Computed values

PBEsol run on Si2GeSn (Pmm2, orthorhombic), neutral Sn vacancy defect (next to 2 Ge and 2 Sn), 32-atom simulation cell, with respect to the elemental phases finished: formation energy = 0.4 eV
PBEsol run on Y2Pt4NiGa3 (C222), Al substituting for Ga (8-fold site), 1 in 9 finished: substitution energy = -0.4 eV
PET-OMat-S (machine-learned potential) run on La2AgSi3 (Fmmm, orthorhombic), Lu on the La site (next to 4 Ag and 8 Si), 1 out of 8 finished: substitution energy = 0.7 eV
SevenNet-0 (machine-learned potential) run on Ir2BiO6 (P-31m) (remark: not the ground state) finished: bulk modulus = 110 GPa
HSE06 run on La2AuCu2 (P4/mbm, tetragonal), Co on the Cu site, 1 out of 12 (remark: doubtful: it includes the strain energy of another functional's geometry) finished: substitution energy = 0.7 eV
HSEsol run on (11-20) CsCrTe2 surface (R-3m, rhombohedral), film thickness 4.1 Å finished: largest spin moment on one atom = 3.546 μB
HSE06 run on YbRu2Ge2 (I4/mmm, tetragonal), neutral antisite Ge on the Ru sublattice, 25-atom simulation cell, with respect to the elemental phases (remark: doubtful: it includes the strain energy of another functional's geometry) finished: formation energy = 1.8 eV
MS-PBEl run on Mg2Ga (P31m, trigonal), neutral Mg vacancy defect (13-fold site), 54-atom host supercell finished: density of states within about 0.4 eV of the Fermi level = 0.353 states/eV per atom